Computed values

C on O's site near the interface of amorphous Al2O3 on amorphous InGa3Zn2O8, 1.8 Å into the amorphous InGa3Zn2O8 from interface 1 by r2SCAN meta-GGA (remark: one site in one model; one charge is only metastable; the glass itself may hold the carrier; includes a wider rearrangement of the stack; an unsure charge correction; the same calculation in HSE06 missed its lab check) -> +4/+2 trap level above the valence band edge of amorphous InGa3Zn2O8 1.88 eV
gaseous bromine trifluoride (BrF3), F atom (bonded to Br; F-Br 1.74 Å), molecule in isolation by all-electron r²SCAN ΔSCF on r²SCAN+rVV10 geometries -> F 1s binding energy shift relative to F bonded to H in gas-phase HF -0.37 eV
third transition state in the aqueous cleavage of the Si-O bond of SiF3-OZr(OH)3 (a cluster model of a silicate of Zr) by HF2⁻, 3 further explicit waters, etchant at 1 mol/L, associative path; at this point: Si-F forms by ωB97M-V/SMD//B3LYP-D4 -> Si-O Wiberg bond order (bond to the leaving group) 0.60, intrinsic atomic orbital (IAO) charge on the Si center 2.05 e, net atomic charge of the leaving O from IAO population analysis -0.83 e, bond order (Wiberg) of the nascent Si–F bond 0.05
thermal ALD of Al3Ti on Al-terminated Al3Ti(110) from Ti(N(CH3)2)2Cl2, then Al(CH3CH(CH2)CH3)3, doses: 10 Pa for 2 s then 100 Pa for 10 s, with 5 s purges by a mean-field microkinetic model on RPBE//rev-vdW-DF2 (worse than guessing on published processes) (remark: this model missed its lab check; growth from the precursor alone may be false; the model has no sink for the precursor's carbon, so any that stays limits growth; saturation is unsure, as dense layers rebuild the surface; no growth of Al3Ti; that may be false, as this functional puts deposition too far uphill) -> net Al deposition per ALD cycle at 100 °C 0.00 atoms/nm², net Ti deposition per ALD cycle at 100 °C 0.00 atoms/nm², net Al deposition per ALD cycle at 200 °C 0.00 atoms/nm², net Ti deposition per ALD cycle at 200 °C 0.00 atoms/nm², net Al deposition per ALD cycle at 300 °C 0.00 atoms/nm², net Ti deposition per ALD cycle at 300 °C 0.00 atoms/nm²
Ga2O3 with an amorphous structure, Ga atom (bonded to 5 O; to 4 O without the defect; 2.38 Å from the defect) at interstitial H (charge -1; as a hydroxyl; nearest metals Ga at 2.4 Å, Ga at 2.6 Å, Ga at 2.6 Å, Ga at 2.7 Å and Ga at 2.8 Å) by HSE06 on r²SCAN geometries (remark: such values missed their lab check; a learned potential made the glass; metals trap two of the electrons; includes a lasting rearrangement of the glass) -> ⁷¹Ga quadrupole coupling C_Q (eQV_zz/h) 19.5 MHz
SiMe3Cl adsorbed on β-Si3N4(0001) with 6.0 Si-H and 6.0 NH per nm², molecular adsorption, coverage 0.67 nm⁻² by rev-vdW-DF2//r²SCAN+rVV10 (remark: not checked against measurements) -> E_slab+ads − E_slab − E_ads,free -0.46 eV
solid C15H30N3S6Sb (SMILES CCN(CC)C(=S)[S][Sb]([S]C(=S)N(CC)CC)[S]C(=S)N(CC)CC), molecular crystal, sp. gr. P21/c, Z_prim = 4, one ordered configuration of the disordered crystal by rev-vdW-DF2 (remark: this method missed its lab check on differences between like compounds) -> ΔZPVE (solid → vapor) -2.4 kJ mol⁻¹
Si-N bond breaking by H2PO4⁻(aq) in SiCN modeled as a Si(CH2SiH3)(OH)2-NHSiH3 cluster, 3 added explicit waters, c(etchant) = 1 mol/L, along the associative path by ωB97M-V/C-PCM//B3LYP-D4 (remark: this method missed its lab check) -> Gibbs free energy of association of the separated reactants into the reactant complex at 25 °C 13.8 kJ mol⁻¹, free energy of the Si–O bond-forming transition state TS1 relative to the isolated reactants at 25 °C 69.2 kJ mol⁻¹, relative Gibbs energy of the intermediate adduct (25 °C, separated reactants taken as zero) 6.1 kJ mol⁻¹, relative Gibbs energy of the post-reaction complex (25 °C, separated reactants as zero) -31.3 kJ mol⁻¹
tetragonal rutile SnO2, substitutional iridium impurity at the tin site (Ir_{Sn}), total magnetic moment 2 μB for q = +1 and 1 μB for q = 0 by HISS (remark: such barriers missed their lab check, and real ones can be far lower) -> classical barrier for electron capture at charge state +1 (configuration-coordinate diagram) 0.47 eV, electron capture barrier from Marcus theory (initial charge state +1) 0.47 eV, classical activation energy for hole capture at charge 0, from the CC diagram 0.61 eV, Marcus barrier for hole capture in charge state 0 0.58 eV
reaction SiHCl3* → SiHCl2* + Cl* on Si-terminated PtSi(011) (axes b < a < c) precovered with 15.8 Si per nm², in-plane cell area 1.58 nm² by r²SCAN+rVV10//rev-vdW-DF2 (remark: the same calculation in rev-vdW-DF2 missed its lab check on clean surfaces' barriers; the search may have missed a lower arrangement of the layer; the saddle is mainly another motion than the bond's breaking; the clean surface's value is doubtful; it binds differently on the clean surface) -> change in transition-state energy from the clean surface, with both energies relative to the gas 0.09 eV
CH3CCH2 on Si/Ti-terminated Ti5Si3(0001) by r²SCAN+rVV10//rev-vdW-DF2 (remark: the same calculation in rev-vdW-DF2 missed its lab check; run without spin, with rev-vdW-DF2's change with spin added; the program warned about an electronic state; some starts fell apart, so it may be short-lived) -> formation energy with CH4(g) and H2(g) as reference states 1.32 eV
Ruddlesden-Popper phase Sr4Hf3O10, P21/c film in (001) orientation, strained 0% along both in-plane directions by HSE06 on r²SCAN+rVV10 geometries (remark: not checked against measurements; the Ruddlesden-Popper cell can't hold tilts that may lower it) -> calculated energy band gap 5.83 eV
hydroxylated monoclinic ZrO2(-111), with 4.5 bridging OH per nm², Cl atom (bonded to Cl, and to O and Zr of the surface) of intact adsorbed Cl2, coverage 0.75 per nm² by r²SCAN on r²SCAN+rVV10 geometries (remark: at best metastable, as a reacted form is lower; a bond of the surface opens; less sure, as electrons probably drifted into a level that the hole pulls down) -> Q_Bader of Cl (final state, incl. core-hole charge) 0.34 e, Bader electron gain ΔN of the adsorbate in response to core ionization (overestimates the transferred charge) 0.51
Si-site vacancy close to the interface of a HfO2/SiO2 bilayer on Si(110), in Si, 2.8 Å from interface 1 (upper Si(110) face in contact with SiO2), site coordinated by 4 Si by HSE06 hybrid DFT (remark: one site in one model; this method missed its lab check) -> isotropic Si-29 hyperfine coupling constant of the atom with the largest spin density, charge state +1 -202.3 MHz
GaP, cadmium–cadmium defect pair (Cd_{Ga}–Cd_{Ga}), charge -1, spin 1/2, about C2v symmetry, nucleus: Ga with 4 P at 2.33 to 2.37 Å, 4.48 Å from the atom with the most spin, mean of 4 alike by DD-PBE0 on HSE06 geometries -> N↑ − N↓ in the atom's Voronoi cell 0.000 electrons
gaseous Y(NH2)(NEtMe)2⁻, doublet, anion of: amidobis(ethylmethylamido)yttrium by ωB97X-D3(BJ) -> zero-point energy correction 6.555 eV
gas-phase ion-pair formation e⁻ + SePhCl → SeCl⁻ + Ph⁺ + e⁻ by CCSD(T)//ωB97X-D3(BJ) (remark: not checked against measurements) -> 0 K thermochemical threshold energy 8.94 eV
α-cristobalite SiO2(101) with a single-silanol density of 4.9 nm⁻², reaction O-AlMeCl* + H2O2 → O-AlCl(OMe)* + H2O (oxidant's insertion; following O-H* + AlMe2Cl → O-AlMeCl* + CH4; the grafted Al is bonded to one O and one OH of the surface), in-plane supercell area of 1.63 nm² by HSE06-D3(BJ)//r²SCAN+rVV10 -> calculated pre-reaction bandgap of the thin slab with surface states included 6.39 eV, E_HOMO (slab, vs. vacuum, before reaction) -7.99 eV, energy of the slab's lowest unoccupied state relative to the vacuum level before reaction -1.60 eV, calculated E_gap (thin slab, incl. surface states, after reaction, any gas product removed) 5.99 eV, top of the slab's occupied states referenced to vacuum after the step once any gaseous product has left -7.66 eV, E_LUMO of the reacted slab vs. vacuum (any gas-phase product removed) -1.67 eV
aqueous conversion of [Ce(HPO4)(H2PO4)(H2O)4] (distorted pentagonal bipyramidal, doublet, ligand bound by 3 phosphoryl O, protonated at phosphoryl O ×3) to [Ce(HPO4)(H2PO4)(H2O)6] (dodecahedral, doublet, ligand bound by 2 phosphoryl O, protonated at phosphoryl O ×3), balanced by liquid water; ligand, in any protonation state: phosphate by PBE0-D3(BJ)/SMD//B3LYP-D4 with no outer waters (remark: not checked against measurements) -> standard Gibbs energy change (ΔG°, 25 °C) 20.2 kJ mol⁻¹
bixbyite In2O3, substitutional beryllium impurity at the indium site (Be_{In}), charge 0, spin 1/2, on the In site with 6 O at a mean 2.19 Å, about C1 symmetry, nucleus: In with 6 O at 2.09 to 2.21 Å, 2.18 Å from the atom with the most spin by HSE06 hybrid DFT (remark: a lower, rearranged state exists; the isotropic part lacks core polarization) -> ¹¹⁵In isotropic hyperfine constant -107 MHz, ¹¹⁵In dipolar hyperfine coupling T (A∥ = A_iso + 2T) -3.34 MHz
diffusion of the Ti self-interstitial along the Σ13 (510)[001] symmetric tilt grain boundary in rock-salt TiN by DFT (PBEsol) (remark: not checked against measurements; may depend on the cell's width) -> diffusion barrier along [1-50] 5.94 eV, minimum migration barrier over directions, relative to the bulk value 0.63 eV, migration barrier in the easiest direction minus the bulk's, plus the segregation energy -8.34 eV
amorphous In-Ga-Zn oxide (In:Ga:Zn = 1:3:6), O atom (neighbours Ga at 1.87 Å (which has 5 O), Zn at 1.87 Å (4 O), Zn at 2.00 Å (5 O); 3.89 Å from the defect) at an O vacancy holding one H (charge -1; as H on metal; the missing O was bonded to 1 In, 1 Ga and 2 Zn; nearest metals Zn at 1.5 Å, Ga at 1.7 Å, Zn at 2.0 Å, In at 2.6 Å and Ga at 3.5 Å) by r2SCAN meta-GGA (remark: not checked against measurements; a learned potential made the glass; metals trap two of the electrons, and in HSE06 such forms are almost never as stable as charge +1; without the cell's charged background, about 0.2 eV higher per unit of positive charge; with the core hole its sign may differ) -> O 1s XPS binding energy shift (initial-state approximation) referenced to the mean of all O sites in the defect-free film -0.31 eV, ΔE_B(O 1s, initial state) with respect to the same site in the defect-free cell -0.86 eV
the gas-phase dissociative ionization e⁻ + LaCl3(CO) → LaCl3 + CO⁺ + 2 e⁻ by PBE0-D3(BJ)//ωB97X-D3(BJ) (remark: not checked against measurements) -> 0 K thermochemical threshold energy 14.46 eV
Si-doped GaAlAs2 (P-4m2, 6.25% of Ga sites substituted, 6.8×10²⁰ cm⁻³), ordered alloy, neutral dopants in a periodic supercell, undoped r2SCAN lattice parameters, without SOC by TASK on r²SCAN geometries (remark: not checked against measurements) -> Γ-valley energy relative to the conduction band minimum in the undoped host 0.160 eV, Gamma-valley energy shift with respect to the CB edge due to doping 0.010 eV, undoped-host energy of the Γ–M conduction valley 0.94 of the way from Γ toward M, measured from the CBM 0.352 eV, shift on doping of the conduction valley located 0.94 of the way from Γ to M relative to the conduction band minimum 0.018 eV
substitutional Pt_Si near the interface of SiO2 with an Si(001) substrate, at a depth of 3.6 Å in the Si from interface 1 by HSE06 hybrid DFT (remark: one site in one model; shallow levels aren't counted) -> stable charge state at the Si VBM 0.00 e, q(E_F = E_C), Si -1 e
ZnGaInO4 [P2/m], tungsten–vacancy defect pair (W_{In}–V_{Ga}), Ga and Zn ordered in rows, charge -1, spin 1/2, on the In site with 6 O at a mean 2.19 Å, about C1 symmetry, nucleus: In with 6 O at 2.13 to 2.31 Å, 3.34 Å from the atom with the most spin by HSE06 hybrid DFT (remark: sensitive to the k-mesh; the isotropic part lacks core polarization) -> ¹¹⁵In isotropic hyperfine constant 350 MHz, ¹¹⁵In dipolar hyperfine coupling T (A∥ = A_iso + 2T) 5.17 MHz
amorphous indium gallium zinc oxide with an atomic ratio of In:Ga:Zn = 1:4:1, Ga atom (neighbours O at 1.82, 1.86, 1.91 and 1.94 Å; nearest metal Ga at 3.03 Å; 3.27 Å from the defect) at interstitial H (charge +1; as a hydroxyl; nearest metals Ga at 2.4 Å, Ga at 2.4 Å, Ga at 2.8 Å, Zn at 2.9 Å and Ga at 3.0 Å) by LAK on r²SCAN geometries (remark: such values missed their lab check; a learned potential made the glass) -> ⁷¹Ga quadrupole coupling C_Q (eQV_zz/h) 19.0 MHz, EFG asymmetry parameter η 0.23
an O vacancy near the interface of amorphous HfO2 on amorphous SiO2, 2.7 Å into the amorphous HfO2 from interface 1 by TASK (remark: one site in one model; includes a wider rearrangement of the stack; a lower structure may be missing; the same calculation in HSE06 missed its lab check) -> +2/+1 trap level above the valence band edge of amorphous HfO2 3.67 eV
bare Ru(0001), band of the wag of CH2 bonded to C and three Ru (2 modes per cell) at the reacting site after the step ZnEt* → Zn* + Et* (earlier: ZnEt2 dissociates at its bond to Et), 1.0 nm² cell by r²SCAN+rVV10 (remark: such values missed their lab check in r2SCAN+rVV10; the product may have lower forms) -> intensity-weighted centroid of the harmonic frequencies 1384 cm^-1, ω_harm (D in place of H) 1046 cm^-1
excess Re atom in non-crystalline Ta50Si20N30, geometry-optimized from the largest cavities, site average by PBEsol on r²SCAN geometries (remark: not checked against measurements; a learned potential made the glass; an estimate, as the glass settled further at some sites) -> heat of solution relative to bulk Re 0.91 eV
SiH3SiH2 adsorbed on Ni-terminated δ-Ni2Si(100) (axes b < a < c) precovered with 5.7 Cl per nm², in-plane cell area 1.05 nm² by optB88-vdW//rev-vdW-DF2 (remark: the same calculation in rev-vdW-DF2 missed its lab check on clean surfaces; the layer rearranges into a higher form than its reference, and a lower one may exist; an adsorbate has partly split) -> formation energy with SiH4(g) and H2(g) as reference states -1.41 eV
perovskite-phase CaTiO3 with Sr occupying 1 of the Ca sites and Hf occupying 1 of the Ti sites in 8 formula units, single SQS, zero stress, space group P1, pseudocubic axes with a ≤ b ≤ c by r²SCAN+rVV10 (remark: not checked against measurements; the perovskite cell's tilts and polarity may come from its cation order; includes local shifts around the defects) -> average Ti polar off-centering along a 0.004 angstrom, mean Ti polar displacement along the b axis 0.051 angstrom, average c-axis polar displacement of titanium atoms 0.053 angstrom